Formula & System & Theory & Remark & Result \\
\hline
α-cristobalite SiO2(101) with 4.9 NH2 per nm² & band of the antisymmetric Hf-Cl stretch of Cl bonded to Hf (one mode per cell) at the reacting site after the step N-H* + HfCl4 → N-HfCl3* + HCl, 1.6 nm² cell & HSE06-D3(BJ) & one of several forms of this termination; the product may have lower forms & bond length averaged over the stretching bonds 2.408 Å \\
clean, 2×1-reconstructed (001) face of silicon & band of the antisymmetric Si-H stretch of SiH2 bonded to C and Ge (one mode per cell) at the reacting site after the step SiH3CH3(g) → SiH2CH3* + H* (at neighbouring atoms of two dimers in one row (bare Ge and bare Ge)), 2.4 nm² surface cell & rev-vdW-DF2 & the product may have lower forms & bond length averaged over the stretching bonds 1.496 Å \\
NH2/NH3-terminated GaN(0001) (3:1 ratio, all surface Ga atoms capped) & band of the Ga-N stretch of NH3 bonded to Ga (3 modes per cell), 1.0 nm² surface cell & PBEsol & the slab has an unscreened polarization field & bond length averaged over the stretching bonds 1.986 Å \\
clean AlAs(110) & band of the symmetric C-H stretch of CH3 bonded to C (3 modes per cell) at the reacting site after the step AsH2C(CH3)3(g) → AsHC(CH3)3* + H* (at two bonded surface atoms (bare Al and bare As)), 1.4 nm² cell & r²SCAN+rVV10 & the product may have lower forms & bond length averaged over the stretching bonds 1.097 Å; interatomic force constant along the bond axis, from the Cartesian Hessian 28.8 eV/Å² \\
bare β-Si3N4(0001) & band of the C-C stretch of CH3 bonded to C (mixed with the rock of CH3 bonded to C; N-C stretch of CH3 bonded to N; the higher in wavenumber of 2 such; one mode per cell) at the reacting site after the step Hf(NEtMe)4 → Hf(NEtMe)3* + NEtMe*, 1.5 nm² cell & rev-vdW-DF2 & the product may have lower forms & bond length averaged over the stretching bonds 1.524 Å \\
fluorinated bixbyite In2O3(111), with 10.1 F per nm² & band of the In-F stretch of F bonded to In (one mode per cell), 1.8 nm² surface cell & r²SCAN+rVV10 & one of several forms of this termination & bond length averaged over the stretching bonds 1.968 Å \\
hydroxylated monoclinic HfO2(-111), with 2.3 terminal OH and 2.3 bridging OH per nm² & band of the O-H stretch of OH bonded to Hf (3 modes per cell), 1.3 nm² cell & rev-vdW-DF2 & - & bond length averaged over the stretching bonds 0.972 Å \\
bare (0001)-oriented Ru & band of the Ru-S stretch of S bonded to C and three Ru (the lower in wavenumber of 2 such; one mode per cell) at the reacting site after the step EtSH → SEt* + H* (EtSH dissociates at a bond to H), 1.0 nm² surface cell & rev-vdW-DF2 & the product may have lower forms & bond length averaged over the stretching bonds 2.296 Å \\
a-Al2O3 (7.2 OH/nm²) & band of the O-H stretch of OH bonded to two Al (the 3rd highest in wavenumber of 3 such; one mode per cell), 1.1 nm² surface cell & r²SCAN+rVV10 & one small patch, and a learned potential made the glass & bond length averaged over the stretching bonds 0.976 Å; interatomic force constant along the bond axis, from the Cartesian Hessian 42.9 eV/Å² \\
bare (111)-oriented Al & band of the Al-Cl stretch of Cl bonded to Al (one mode per cell) at the reacting site after the step HfCl4 → HfCl3* + Cl*, 1.1 nm² surface cell & r²SCAN+rVV10 & the product may have lower forms & bond length averaged over the stretching bonds 2.175 Å; interatomic force constant along the bond axis, from the Cartesian Hessian 9.9 eV/Å² \\
OH/H-terminated Ge(100)-(2×1) (one of each per dimer, all OH on the same side of the dimer row) & band of the O-H stretch of OH bonded to Ge and Hf (one mode per cell) at the reacting site after the step O-H* + HfCl4 → O-HfCl3* + HCl, 1.3 nm² surface cell & r²SCAN+rVV10 & the product may have lower forms & bond length averaged over the stretching bonds 0.972 Å; interatomic force constant along the bond axis, from the Cartesian Hessian 44.9 eV/Å² \\